Computed values

B2 FeSi, Cu replacing Si, 1/16 substitution by HSE03 -> density of states within about 0.4 eV of the Fermi level 0.154 states/eV per atom